We ran HSE06 on Ba2ZnSeO6 (Fm-3m, no. 225) (remark: doubtful) and found that its hole mass (harmonic mean over directions) is 1.421 m_e.